| Formula | Space group | Theory | Result |
|---|---|---|---|
| CaS2 (calcium disulphide) | Immm, #71 | r²SCAN | directionally averaged hole effective mass (harmonic mean) 0.513 m_0 |
| Mg5HgS2Te4 | P3m1, #156 | GGA-PBEsol | effective mass of electrons 0.13 m_0 |